Simulation summary

When a (11-20)-oriented rhombohedral ordered In₀.₄Ga₀.₄Al₀.₂Sb surface (space group R3m) (6.8 Å thick film) is calculated with revTPSS, the ionization potential is 4.7 eV.